formula, symmetry, system, method, remark, result
SrCaGa2H2F8, I4/mmm, +2% biaxial strain in the (100) plane, PBE0@PBE, -, calculated minimum vertical band gap 6.968 eV
Sm2Fe15In2, R-3m, -, PBE, -, cell parameter a 8.726 Å; lattice parameter c 12.56 Å
YSc2In2N5, Imm2, -, AM05, -, electron band mass 0.26 m0
YScAlN3, Cm, -, PET-OMat-S (machine-learned potential), -, Voigt–Reuss–Hill shear modulus 104.5 GPa; E_Hill 257.5 GPa
LuNi2P2C, I4/mmm, -, PBE, -, average volume per atom 13 Å^3/atom
Cs2Ni2Cl3I3, Cm, uniaxially strained by -0.5% along [001], CHGNet 0.3.0+D3(BJ) (machine-learned potential), doubtful, ΔE vs. the undeformed cell 0.061 meV/atom; applied uniaxial stress (σ > 0 for tension) -0.121 GPa
HfZrSe3Te, -, two-dimensional structure, PBEsol, -, electron work function 5.0 eV
YNb3C3, P-6m2, biaxially strained by +1.5% in the (0001) plane, WC, -, DOS within ~0.2 eV of EF 1.014 states/eV per atom
ZrTiO4, I-4m2, biaxially strained by -1.6% in the (001) plane, PBE, -, εzz (z normal to the (001) plane) 2.224 %
Li2Pd3SeO8, R-3m, -, PBE, -, DOS within ~0.4 eV of EF 0.458 states/eV per atom
Mn2ZrWO8, Amm2, -, LDA+U, -, largest local magnetic moment (spin contribution) 3.822 μB
RuCoNi, Cm, biaxially strained by +1.2% in the (100) plane, PBEsol, -, distance from nickel to the furthest atom in its first coordination sphere 2.607 Å; εzz (z normal to the (100) plane) -1.323 %
Ru4Ge3Si, R3, -0.75% biaxial strain in the (0001) plane, PBEsol, -, average volume per atom 14 Å^3/atom
B2 TiCo, -, -, LDA, doubtful, average volume per atom 12 Å^3/atom
TiSiO4, P63mc, biaxially strained by +0.5% in the (0001) plane, PBE, -, ΔE vs. the undeformed cell 0.469 meV/atom; average in-plane stress (tensile positive) 0.717 GPa
Pb2Ir2O5, P4/mmm, -, PBEsol, -, spin polarization near the Fermi level -19.16 %; largest local magnetic moment (spin contribution) 0.510 μB